r²SCAN gives interstitial H near the interface of Si3N4 on the polar faces of GaN (in a-Si3N4, 5.0 Å from interface 1 with the Ga face (0001) of GaN, relaxed with 1 N bond(s) at charge +1 and 1 Si bond(s) at charge -1) (remark: one site in one model; shallow levels aren't counted; its depth differs with its charge) a stable charge across the gap of GaN of 1 e.